formula & space group & method & density of states N(E) averaged over approximately E$_F$ ± 0.2 eV [states/eV per atom] \\
\hline
BaInZn2Ge & Imm2 & OFR2 & 0.260 \\